Calculated properties

| compound | symmetry | theory | result |
|---|---|---|---|
| C19H17N3 | P-1 | r2SCAN+rVV10 | mean Bader charge (C) 0.10 e; mean Bader charge (H) 0.06 e; mean Bader charge (N) -0.97 e |
| Y8RhPd2 | #12 | DFT-r2SCAN | mean Bader charge (Y) 1.14 e; mean Bader charge (Rh) -3.35 e; mean Bader charge (Pd) -2.89 e |
| VNi | #51 | DFT-r2SCAN | mean Bader charge (V) 0.86 e; mean Bader charge (Ni) -0.86 e |
| Y2Pt2In | #65 | DFT-r2SCAN | mean Bader charge (Y) 1.73 e; mean Bader charge (Pt) -1.48 e; mean Bader charge (In) -0.52 e |
| YbS2 | #2 | DFT-r2SCAN | mean Bader charge (Yb) 1.75 e; mean Bader charge (S) -0.88 e |
| CuSbSe2 | R3m | r2SCAN+rVV10 | mean Bader charge (Cu) 0.30 e; mean Bader charge (Sb) 0.82 e; mean Bader charge (Se) -0.56 e |
| Cu4AuZn | #11 | DFT-r2SCAN | mean Bader charge (Cu) 0.07 e; mean Bader charge (Au) -0.64 e; mean Bader charge (Zn) 0.34 e |
| Cu6AgGa6 | #71 | DFT-r2SCAN | mean Bader charge (Cu) -0.18 e; mean Bader charge (Ag) 0.06 e; mean Bader charge (Ga) 0.17 e |
| YIn2Ga | #123 | DFT-r2SCAN | mean Bader charge (Y) 1.48 e; mean Bader charge (In) -0.41 e; mean Bader charge (Ga) -0.66 e |
| LaIr2SnSb | P4/nmm | DFT-r2SCAN | mean Bader charge (La) 1.64 e; mean Bader charge (Ir) -1.25 e; mean Bader charge (Sn) 0.47 e; mean Bader charge (Sb) 0.38 e |
| CsK2TaPo4 | #121 | r2SCAN+rVV10 | mean Bader charge (Cs) 0.73 e; mean Bader charge (K) 0.80 e; mean Bader charge (Ta) 1.30 e; mean Bader charge (Po) -0.91 e |
| K2MnVF6 | #225 | r2SCAN+U | mean Bader charge (K) 0.90 e; mean Bader charge (Mn) 1.64 e; mean Bader charge (V) 1.61 e; mean Bader charge (F) -0.84 e |
| YMnB | #129 | r2SCAN+rVV10 | mean Bader charge (Y) 1.26 e; mean Bader charge (Mn) 0.32 e; mean Bader charge (B) -1.58 e |
| Nb5RuIr4 | #123 | DFT-r2SCAN | mean Bader charge (Nb) 1.19 e; mean Bader charge (Ru) -1.03 e; mean Bader charge (Ir) -1.23 e |
| KTl2VO4 | #31 | r2SCAN+rVV10 | mean Bader charge (K) 0.85 e; mean Bader charge (Tl) 0.71 e; mean Bader charge (V) 2.23 e; mean Bader charge (O) -1.13 e |
| La2SF4 | #136 | DFT-r2SCAN | mean Bader charge (La) 2.26 e; mean Bader charge (S) -1.30 e; mean Bader charge (F) -0.80 e |
| Nb3Fe | #11 | DFT-r2SCAN | mean Bader charge (Nb) 0.41 e; mean Bader charge (Fe) -1.24 e |
| Hf2Bi | #12 | DFT-r2SCAN | mean Bader charge (Hf) 0.61 e; mean Bader charge (Bi) -1.22 e |
| Ca2InSbP | #11 | r2SCAN+rVV10 | mean Bader charge (Ca) 1.41 e; mean Bader charge (In) 0.04 e; mean Bader charge (Sb) -1.03 e; mean Bader charge (P) -1.82 e |
| Rb2InNpCl6 | P21/c | r2SCAN+U | mean Bader charge (Rb) 0.88 e; mean Bader charge (In) 0.81 e; mean Bader charge (Np) 2.10 e; mean Bader charge (Cl) -0.78 e |
| CuAgZnAl | #99 | DFT-r2SCAN | mean Bader charge (Cu) -0.90 e; mean Bader charge (Ag) -0.60 e; mean Bader charge (Zn) 0.22 e; mean Bader charge (Al) 1.29 e |
| PtS2Cl6 | P-1 | r2SCAN+rVV10 | mean Bader charge (Pt) 0.52 e; mean Bader charge (S) 0.54 e; mean Bader charge (Cl) -0.27 e |
| CaPdPt2B | #123 | DFT-r2SCAN | mean Bader charge (Ca) 1.42 e; mean Bader charge (Pd) -0.28 e; mean Bader charge (Pt) -0.65 e; mean Bader charge (B) 0.15 e |
| CsHgI2F | #11 | r2SCAN+rVV10 | mean Bader charge (Cs) 0.86 e; mean Bader charge (Hg) 0.70 e; mean Bader charge (I) -0.40 e; mean Bader charge (F) -0.75 e |